Computed values

Formula  Space group  Theory  Remark  Enthalpy of mixing ΔH_mix from the Fm-3m end members K2Se and Na2Se [meV/atom]
ordered K1.5Na0.5Se  P-4m2  RPBE  doubtful: it includes the strain energy of another functional's geometry  32.12